First-principles data

Compound; Space group; Functional; Lowest optical phonon at the zone centre (negative if imaginary) [cm⁻¹]
CuAl3P2Te2; P-4m2; MACE-MPA-0 (machine-learned potential); 48.64
C₂₀H₈Cl₄N₂; P2₁/c, no. 14; r2SCAN+D3(BJ); 27.47